Computed values

## La2Ru3Pt (space group R-3m)
HSE06 results
remark: doubtful: it includes the strain energy of another functional's geometry
formation energy: -0.48 eV atom⁻¹

## Rb3K3OTe2 (space group Fmm2, no. 42)
MS0 results
formation energy: -1.10 eV atom⁻¹

## SnGeSb2S5 (space group R3m, no. 160)
MS-PBEl results
remark: doubtful: it includes the strain energy of another functional's geometry
formation energy: -0.12 eV atom⁻¹

## Ti3Te (space group P6_3/mmc, no. 194)
HSE06 results
remark: doubtful: it includes the strain energy of another functional's geometry
formation energy: -0.30 eV atom⁻¹

## Mn3Sn (space group Fm-3m, no. 225)
LDA results
remark: not the ground state; doubtful: it includes the strain energy of another functional's geometry
formation energy: 0.52 eV atom⁻¹

## ZnSc2O4 (space group Fd-3m)
r2SCAN results
formation energy: -3.19 eV atom⁻¹

## FePtNi2N (space group P4/mmm, no. 123)
MACE-MPA-0 (machine-learned potential) results
remark: not the ground state
formation energy: -0.11 eV atom⁻¹

## NaBaAs (space group P6_3/mmc, no. 194)
PBEsol results
formation energy: -0.78 eV atom⁻¹